NbSSe (space group P63mc), nanosheet, 3 layers by PBE+D3(BJ) => mean nearest-neighbour (NN) spacing 2.509 Å, out-of-plane distance between the outermost atoms 15.59 Å, average layer spacing d_avg 6.170 Å